Calculated properties

[r2SCAN+rVV10] substrate-free HfO2 film with a thickness of 8 cation layers, cut parallel to the (101) plane of the polar Pca21 crystal, polar axis along c, 1 H2O adsorbed on each surface and 1 H⁺ transferred from the positive to the negative surface per 36 Å² cell (remark: not checked against measurements): mid-film polar off-centering as a proportion of bulk, measured along the bulk off-centering direction = 110 %, magnitude of the in-plane relative cation–anion displacement in the middle of the slab = 0.214 Å, polar displacement of cations relative to anions at the film center, toward the positive surface = 0.231 Å
[B2GP-PLYP-D3(BJ)//ωB97X-D3(BJ)] gas-phase dissociative ionization e⁻ + SiMeBr3 → SiMeBr2⁺ + Br + 2 e⁻ (remark: not checked against measurements): thermochemical threshold at 0 K = 11.02 eV
[LAK with a full core hole on r2SCAN geometries] amorphous In-Ga-Zn oxide (In:Ga:Zn = 1:2:1), O atom (neighbours Ga at 1.84 Å (which has 4 O), Zn at 1.95 Å (4 O), Ga at 1.98 Å (5 O)), defect-free, quenched sample 4, 1 eV broadening, energy scale calibrated to ZnO's measured peak (remark: not checked against measurements; a learned potential made the glass): O K-edge XAS peak cross-section (1st of 4 peaks) = 1.36 Mb, peak absorption cross section at the oxygen K edge (2nd peak out of 4) = 0.56 Mb, O K-edge absorption cross section at the 3rd of 4 peaks = 0.61 Mb, σ_abs at the 4th of 4 O K-edge maxima = 0.38 Mb
[PBEsol (partly with r2SCAN force constants) + T-matrix and Boltzmann transport] germanium, Cd_Ge, -2 charge state, excluding phonon scattering by free carriers (remark: the same calculation in r2SCAN missed its lab check on dopants that give free carriers; the host's gap nearly or wholly closes in this functional; sensitive to a small gap between the defect's levels): κ_lat(300 K) at a defect concentration of 1×10¹⁷ cm⁻³ = 49.8 W/mK, κ_lat(300 K) at a defect concentration of 1×10¹⁸ cm⁻³ = 49.0 W/mK, κ_ph (T = 300 K, n_def = 1 × 10¹⁹ cm⁻³) = 44.0 W/mK, lattice thermal conductivity (LTC) with 1 × 10^20 defects/cm^3 at T = 300 K = 30.3 W/mK, κ_ph (T = 300 K, n_def = 1 × 10²¹ cm⁻³) = 14.1 W/mK